First-principles data

## LaF3(0001), reaction La* + 3 F* + H2(g) → La vacancy + LaHF2(g) + HF(g) at a top La atom (originally bonded to 9 F), 1.33 nm² cell
RPBE//r2SCAN+rVV10 results
remark: r2SCAN+rVV10 missed its lab check on which materials etch
ΔE_overall per atom removed: 5.44 eV

## fluorine-passivated α-Al₂O₃(0001) with 10.2 fluorine atoms per nm², reaction Al* + 3 F* + 2 SiBr4(g) → Al vacancy + AlFBr2(g) + 2 SiFBr3(g) at a top Al atom (originally bonded to 3 F and 3 O), on a reconstructed surface, cell area 1.37 nm²
RPBE//r2SCAN+rVV10 results
remark: r2SCAN+rVV10 missed its lab check on which materials etch; the starting site has a lower form; the surface has many rebuilt forms, and lower ones may exist
ΔE_overall per atom removed: 2.32 eV

## HfF4(100), reaction Hf* + 4 F* + 2 Ga(NMe2)3(g) → Hf vacancy + HfF2(NMe2)2(g) + 2 GaF(NMe2)2(g) at a top Hf atom (originally bonded to 6 F), 1.52 nm² cell
ωB97M-V//r2SCAN+rVV10 results
remark: r2SCAN+rVV10 missed its lab check on which materials etch
ΔE_overall per atom removed: 4.54 eV

## ScF₃(100), fivefold site, reaction Sc* + 3 F* + 3 Al(CH3)3(g) → Sc vacancy + Sc(CH3)3(g) + 3 AlF(CH3)2(g) at a top Sc atom (originally bonded to 5 F), 1.62 nm² slab cell
rev-vdW-DF2//r2SCAN+rVV10 results
remark: r2SCAN+rVV10 missed its lab check on which materials etch; the vacancy's form may be peculiar to r2SCAN+rVV10
ΔE_overall per atom removed: 6.74 eV

## HfF₄ (amorphous), reaction Hf* + 4 F* + 4 SiI4(g) → Hf vacancy + HfI4(g) + 4 SiFI3(g) at a top Hf atom (originally bonded to 6 F), 1.39 nm² slab cell
rev-vdW-DF2//r2SCAN+rVV10 results
remark: r2SCAN+rVV10 missed its lab check on which materials etch; one site of one small amorphous model
ΔE_overall per atom removed: 1.65 eV

## bulk In2O3 (space group Ia-3), etch reaction 1/2 In2O3(s) + 3 HCl(g) + PEt3(g) → InCl3(PEt3)(g) + 1.5 H2O(g)
rev-vdW-DF2//r2SCAN+rVV10 results
remark: only r2SCAN+rVV10 has a lab check's verdict; the last uptake includes an O atom's return to its site
ΔE_overall per atom removed: -1.90 eV

## m-HfO₂(1̄11) fluorinated to 18.3 F per nm², reaction Hf* + 4 F* + CH3CN(g) → Hf vacancy + HfF4(CH3CN)(g) at a top Hf atom (originally bonded to already come out onto the surface, 6.3 Å from its site, and has 6 F), on a reconstructed surface, cell area 1.31 nm²
r2SCAN+rVV10 results
remark: not checked against measurements; the surface has many rebuilt forms, and lower ones may exist; the surface is metastable, as it has a lower form
ΔE_overall per atom removed: 1.99 eV

## (110) MgF₂ surface, reaction Mg* + 2 F* + H2(g) → Mg vacancy + MgHF(g) + HF(g) at a top Mg atom (originally bonded to 5 F), 1.58 nm² slab cell
r2SCAN+rVV10 results
remark: this method missed its lab check on which materials etch
ΔE_overall per atom removed: 7.88 eV

## fluorinated β-Ga2O3(010), with 11.6 F per nm², reaction Ga* + 3 F* + Al(CH3)3(g) → Ga vacancy + GaF2(CH3)(g) + AlF(CH3)2(g) at a top Ga atom (originally bonded to 3 F and 2 O), 1.37 nm² cell
RPBE//r2SCAN+rVV10 results
remark: r2SCAN+rVV10 missed its lab check on which materials etch; the surface is metastable, as it has a lower form
ΔE_overall per atom removed: 0.65 eV

## crystalline ZrF₄ (space group C2/c), etch reaction ZrF4(s) + Htfac(g) → ZrF3(tfac)(g) + HF(g) (tfac = trifluoroacetylacetonate)
r2SCAN+rVV10 results
ΔE_overall per atom removed: 2.47 eV

## crystalline GaF₃ (space group R-3c), etch reaction GaF3(s) + 2 Hhfac(g) → GaF(hfac)2(g) + 2 HF(g)
HSE06-D3(BJ)//r2SCAN+rVV10 results
remark: only r2SCAN+rVV10 has a lab check's verdict
ΔE_overall per atom removed: 1.54 eV

## bare wurtzite ZnO(10-10), reaction Zn* + 2 HCl(g) + NH3(g) → Zn vacancy holding 2 H + ZnCl2(NH3)(g) at a top Zn atom (originally bonded to 3 O), 1.34 nm² cell
r2SCAN+rVV10 results
remark: not checked against measurements
ΔE_overall per atom removed: -2.10 eV

## fluorinated monoclinic ZrO2(-111), with 18.0 F per nm², reaction Zr* + 4 F* + 2 SiH4(g) → Zr vacancy + ZrH2F2(g) + 2 SiH3F(g) at a top Zr atom (originally bonded to already come out onto the surface, 6.4 Å from its site, and has 6 F), in a rebuilt form of the surface, 1.33 nm² cell
HSE06-D3(BJ)//r2SCAN+rVV10 results
remark: r2SCAN+rVV10 missed its lab check on which materials etch; the surface has many rebuilt forms, and lower ones may exist; the surface is metastable, as it has a lower form
ΔE_overall per atom removed: 4.72 eV

## fivefold-coordinated site on the α-AlF₃ (011̄2) surface, reaction Al* + 3 F* + 2 Hhfac(g) → Al vacancy + AlF(hfac)2(g) + 2 HF(g) at a top Al atom (originally bonded to 5 F), 1.92 nm² slab cell
RPBE//r2SCAN+rVV10 results
remark: r2SCAN+rVV10 missed its lab check on which materials etch
ΔE_overall per atom removed: 2.77 eV

## (110) ZnF₂ surface, reaction Zn* + 2 F* + Al(CH3)3(g) → Zn vacancy + ZnF(CH3)(g) + AlF(CH3)2(g) at a top Zn atom (originally bonded to 5 F), 1.65 nm² slab cell
r2SCAN+rVV10 results
remark: this method missed its lab check on which materials etch
ΔE_overall per atom removed: 2.48 eV

## crystalline NiO (space group Fm-3m), etch reaction NiO(s) + 2 H(Me2amd)(g) → Ni(Me2amd)2(g) + H2O(g) (Me2amd = N,N'-dimethylacetamidinate)
r2SCAN+rVV10 results
ΔE_overall per atom removed: 1.42 eV

## bulk NiCl2 (space group R-3m), etch reaction NiCl2(s) + CH3SH(g) → NiCl(SCH3)(g) + HCl(g)
RPBE//r2SCAN+rVV10 results
remark: only r2SCAN+rVV10 has a lab check's verdict
ΔE_overall per atom removed: 1.12 eV

## crystalline CoCl₂ (space group R-3m), etch reaction CoCl2(s) + TMEDA(g) → CoCl2(TMEDA)(g) (TMEDA = tetramethylethylenediamine)
ωB97M-V//r2SCAN+rVV10 results
remark: only r2SCAN+rVV10 has a lab check's verdict
ΔE_overall per atom removed: 0.03 eV